Within LDA, Co2NiFe3 (C2/m) (remark: doubtful: it includes the strain energy of another functional's geometry) is found to have an energy of mixing from NiFe and CoFe in the P4/mmm structure of 44.93 meV/atom.